Computed values

L12 MnNi3 (111), 8.1 Å film
functional: DFT (LDA)
remark: doubtful: it includes the strain energy of another functional's geometry
E_surf: 2.68 J/m2

TiNbRu2 (110) (P4/mmm), 8.6 Å film
functional: RPBE
remark: doubtful: it includes the strain energy of another functional's geometry
E_surf: 2.07 J/m2

NaIn (001) (Fd-3m), 5.6 Å film
functional: PET-OMAD-S (machine-learned potential)
E_surf: 0.46 J/m2

ordered Hf0.5Ti0.5S2 (010) (Cmmm), 16.8 Å film
functional: DFT-PBEsol
E_surf: 0.31 J/m2

CdZnAsI (R3m), (11-20) surface, 8.9 Å film
functional: DFT-PBEsol
E_surf: 0.17 J/m2

Al3Ag (111) (Pm-3m), 14.1 Å film
functional: RPBE
remark: doubtful: it includes the strain energy of another functional's geometry
E_surf: 0.54 J/m2

Co3NiCu2 (100) (C2/m), 8.3 Å film
functional: EAM (force field)
E_surf: 1.75 J/m2

SnPb2SeTe2 (P-3m1), (11-20) surface, 4.4 Å film
functional: DFT-r2SCAN
E_surf: 0.20 J/m2

In2AlAs3 (11-20) (P3m1), 4.3 Å film
functional: revPBE
remark: doubtful: it includes the strain energy of another functional's geometry
E_surf: 0.32 J/m2

CsI (Fm-3m), (110) surface, 13.9 Å film
functional: DFT-PBE
E_surf: 0.14 J/m2

Li3N (P6/mmm), (10-10) surface, 9.4 Å film
functional: DFT-r2SCAN
remark: doubtful: it includes the strain energy of another functional's geometry
E_surf: 0.56 J/m2

Al2Cu (Immm), (001) surface, 8.3 Å film
functional: PW91
remark: doubtful: it includes the strain energy of another functional's geometry
E_surf: 0.83 J/m2

Sr2Ca2Bi2O (Imm2), (100) surface, 12.0 Å film
functional: PET-OMat-S (machine-learned potential)
E_surf: 0.60 J/m2

cubic Na3PS4 (001), 17.3 Å film
functional: PET-OMat-S+D3(BJ) (machine-learned potential)
E_surf: 0.49 J/m2

ordered PbS0.5Te0.5 (11-20) (R-3m), 8.7 Å film
functional: SevenNet-l3i5 (machine-learned potential)
E_surf: 0.20 J/m2

monoclinic Sc2O3 (100), 4.3 Å film
functional: DFT-PBEsol
E_surf: 1.30 J/m2

β-Sn (101) (I41/amd), 22.7 Å film
functional: DFT (LDA)
E_surf: 0.61 J/m2
experiment: Sn (I41/amd): mean surface energy = 0.685 J/m² (in Sn vapour, wire stretching)

Ta (110) (Im-3m), 9.4 Å film
functional: CHGNet 0.3.0 (machine-learned potential)
E_surf: 1.93 J/m2
experiment: Ta (Im-3m): mean surface energy = 2.5 J/m² (at the melting point)

HfSi (P63/mmc), (10-10) surface, 12.8 Å film
functional: MACE-MPA-0 (machine-learned potential)
E_surf: 1.38 J/m2

halite (NaCl), (110) face, 8.1 Å film
functional: DFT-PBE
E_surf: 0.31 J/m2
experiment: NaCl (Fm-3m): surface energy = 0.3 J/m² (in air, splitting)

RuNiSi4 (101) (P4/mmm), 12.8 Å film
functional: SevenNet-l3i5 (machine-learned potential)
E_surf: 1.06 J/m2

rock-salt SnSe (001), 15.1 Å film
functional: DFT-PBE
E_surf: 0.17 J/m2

Ge3SSeTe (010) (Cm), 8.0 Å film
functional: DFT-PBE
E_surf: 0.17 J/m2

KBiS2 (11-20) (R-3m), 8.2 Å film
functional: RPBE
remark: doubtful: it includes the strain energy of another functional's geometry
E_surf: 0.19 J/m2

NiAl7 (11-20) (P-6m2), 7.1 Å film
functional: PET-OMat-S (machine-learned potential)
E_surf: 0.92 J/m2

B1 YN (110), 15.6 Å film
functional: DFT-PBE
E_surf: 2.17 J/m2

TiSe (Pnma), (001) surface, 6.3 Å film
functional: PET-OMAD-S (machine-learned potential)
E_surf: 0.86 J/m2

GeO2 (P43212), (001) surface, 5.5 Å film
functional: DFT-PBE
E_surf: 1.43 J/m2

Mg2OsH6 (Fm-3m), (111) surface, 7.6 Å film
functional: SCAN
remark: doubtful: it includes the strain energy of another functional's geometry
E_surf: 0.56 J/m2

epsilon-Lu2S3 (0001), 6.0 Å film
functional: DFT-PBE
remark: doubtful: it includes the strain energy of another functional's geometry
E_surf: 0.94 J/m2

MgZr2O5 (Cmcm), (001) surface, 5.2 Å film
functional: PW91
remark: doubtful: it includes the strain energy of another functional's geometry
E_surf: 1.47 J/m2

RuCuAl4 (11-20) (R-3m), 4.1 Å film
functional: DFT-r2SCAN
remark: doubtful: it includes the strain energy of another functional's geometry
E_surf: 1.48 J/m2